Computed values

compound, space group, case, theory, remark, result
monoclinic ZrO2, P21/c, -1.5% biaxial strain in the (001) plane, PET-MAD-S 1.6 (machine-learned potential), -, E(ε) − E(0) 6.353 meV atom⁻¹; ⟨σ∥⟩ (tension positive) -5.751 GPa
gallium selenide, -, "nanosheet, both in-plane lattice constants changed by +1.5%", PBEsol+D3, -, E(ε) − E(0) 3.567 meV atom⁻¹; avg. in-plane σ2D (tension > 0) 1.360 N/m
willemite-II silicon nitride, "I-43d, #220", "ε_[111] = +1.5%, uniaxial", PW91, doubtful: it includes the strain energy of another functional's geometry, E(ε) − E(0) 0.905 meV atom⁻¹
FePt2Ni5, "P4/mmm, #123", "biaxial ε∥ = +0.75%, (001) plane", EAM (force field), -, E(ε) − E(0) 0.603 meV atom⁻¹; ⟨σ∥⟩ (tension positive) 1.113 GPa
ScAlN2, P-3m1, +1.8% shear strain between [1-100] and [0001], DFT (PBEsol), -, E(ε) − E(0) 1.617 meV atom⁻¹; shear stress τ 2.950 GPa
Mg2SnGeO6, "Cm, #8", "biaxial ε∥ = +0.8%, (100) plane", rigid-ion Morse (force field), -, E(ε) − E(0) 0.916 meV atom⁻¹; ⟨σ∥⟩ (tension positive) 1.520 GPa
LaYTa2O8, "P2, #3", "ε_[001] = +1.6%, uniaxial", SevenNet-l3i5+D3(BJ) (machine-learned potential), -, E(ε) − E(0) 1.894 meV atom⁻¹; uniaxial tensile stress (negative in compression) 2.945 GPa
MoSSe, -, "nanosheet, both in-plane lattice constants changed by -3%", GFN1-xTB (tight binding), -, E(ε) − E(0) 18.71 meV atom⁻¹; avg. in-plane σ2D (tension > 0) -3.326 N/m
InAgTe2, P-421m, +1.5% biaxial strain in the (100) plane, r2SCAN meta-GGA, -, E(ε) − E(0) 2.142 meV atom⁻¹; ⟨σ∥⟩ (tension positive) 0.787 GPa
Sn4SSe2Te, "Pmmm, #47", sheared by +6.75% between the [001] and [010] axes, SevenNet-0 (machine-learned potential), -, E(ε) − E(0) 1.542 meV atom⁻¹; shear stress τ 0.401 GPa
MgCdGa4O8, "F-43m, #216", "ε_[110] = +1%, uniaxial", GFN1-xTB (tight binding), -, E(ε) − E(0) 0.304 meV atom⁻¹; uniaxial tensile stress (negative in compression) 0.849 GPa
Cd7S6Se, R3m, "-1.5% biaxial strain in the (0001) plane, other dimensions held", Stillinger-Weber (force field), -, E(ε) − E(0) 5.424 meV atom⁻¹; ⟨σ∥⟩ (tension positive) -2.358 GPa
Mo7W, "Im-3m, #229", "ε_[001] = -2%, uniaxial", EAM (force field), -, E(ε) − E(0) 7.438 meV atom⁻¹; uniaxial tensile stress (negative in compression) -7.524 GPa
Sn2S3Se, -, "sheet, +3% biaxial strain in its plane", PET-OMat-S (machine-learned potential), -, E(ε) − E(0) 16.88 meV atom⁻¹; avg. in-plane σ2D (tension > 0) 2.082 N/m
orthorhombic tridymite (silica), "C222_1, #20", sheared by +3.38% between the [001] and [010] axes, MACE-MPA-0 (machine-learned potential), -, E(ε) − E(0) 2.056 meV atom⁻¹; shear stress τ 1.213 GPa
GeSi3, "R3m, #160", "biaxial ε∥ = -2.4%, (0001) plane", Tersoff (force field), -, E(ε) − E(0) 15.94 meV atom⁻¹; ⟨σ∥⟩ (tension positive) -5.292 GPa